First-principles data

BiCrPoO6 in P-31c by r²SCAN => m*_DOS (electrons) 1.9 m_e, effective density of states in the conduction band at 300 K 6.4e+19 per cm³, ΔE to next CB (same spin) 0.05 eV, effective mass of holes 3.5 m_e, m*_DOS,h 4.8 m_e, VB effective density of states at 300 K 2.6e+20 per cm³
TaFe5Al4 in P4/mmm by r²SCAN + SOC => MAE per unit volume 0.42 MJ/m³, magneto-crystalline anisotropy energy E_MCA 0.067 meV per magnetic atom
Sr2Sc2Ge2O in I4/mmm by r²SCAN => Im ε_inter at ħω = 0.5 eV 13, Im ε_inter at ħω = 0.75 eV 15, Im ε_inter at ħω = 1 eV 13, Im ε_inter at ħω = 1.25 eV 12, Im ε_inter at ħω = 1.5 eV 12, Im ε_inter at ħω = 2 eV 10
La2CrO2Se2 in P-1 by r²SCAN => electron band mass 1.50 m_e